First-principles data

Compound	Symmetry	System	Functional	Remark	Result	experimental value
BaSn	R-3m	-	hybrid DFT (HSE06)	doubtful	average DOS within approximately ±0.2 eV of the Fermi level 0.510 states/eV per atom; Fermi-surface average of v_F 7.689 10⁵ m/s	-
Mg4ZnSe5	R3m	-	vdW-DF2	-	conduction-band effective mass 0.17 m0	-
In5GaAs2Sb4	Pm	+1% [010] uniaxial strain	hybrid DFT (HSE06)	-	average DOS within approximately ±0.4 eV of the Fermi level 0.407 states/eV per atom	-
In5Ga3Se7S	P3m1	biaxial ε_∥ = +2.4%, (0001) plane	GW (G0W0@PBEsol)	doubtful: a single step from semilocal orbitals may not be sound here	calculated energy gap 0.65 eV	-
Mn3Cr5	Im-3m	-	DFT-PBEsol	-	average DOS within approximately ±0.2 eV of the Fermi level 1.479 states/eV per atom	-
NbMn2O6	C2/m	-	hybrid DFT (HSE06)	-	net magnetization 0.78 μB/atom	-
NbW3S4Se4	P-6m2	-	r²SCAN+rVV10	-	average DOS within approximately ±0.4 eV of the Fermi level 0.208 states/eV per atom	-
R-phase BiFeO3	-	biaxial ε_∥ = +2%, (11-20) plane	hybrid DFT (HSE06)	-	net magnetization 0.00 μB/atom	BiFeO3 (perovskite): saturation moment per atom = 0.01 μB (in a saturating field, 5 K, weak ferromagnetism of canted antiferromagnet, epitaxial film, SQUID magnetometry)
wurtzstannite Cu2MnGeSe4	-	-	DFT-PBEsol	-	average DOS within approximately ±0.4 eV of the Fermi level 0.180 states/eV per atom; spin polarization ratio near the Fermi energy -17.22 %; maximum local spin moment 4.078 Bohr magnetons	-
Zr4AuC2As	P-6m2	-	PET-OMat-S (machine-learned potential)	-	ΔE_f -0.88 eV per atom	-
MgGa2SnO6	R3	-	SevenNet-0 (machine-learned potential)	-	shear modulus (VRH average) 66.94 GPa; modulus of elasticity (Hill average) 176.8 GPa; C11 282.9 GPa; C12 138.3 GPa; C13 98.24 GPa; C33 251.2 GPa	-
Mo3WTe8	Imm2	(010)-plane biaxial strain: +1.5%, cell clamped out of plane	r²SCAN+rVV10	-	conduction-band effective mass 0.73 m0	-
BaHg2P2	P-3m1	-	PET-MAD-S 1.6 (machine-learned potential)	without LO-TO splitting	highest-frequency Γ mode without LO–TO splitting 210 cm⁻¹	-
NiHgC6N6	Fm-3m	-	SG4	-	lowest optical phonon frequency at Γ (imaginary shown as negative) 33.04 cm⁻¹; average high-frequency dielectric constant 2.685; static refractive index n(0) averaged over directions 1.639; optical birefringence (extraordinary minus ordinary) 0.000	-
TiNi2Pd2Cu3	P4mm	-	DFT-PBEsol	-	atomic volume 12.3 Å3/atom	-
CeRu2Sb2	I4/mmm	-	DFT (r2SCAN)	-	calculated energy gap 0.00 eV	-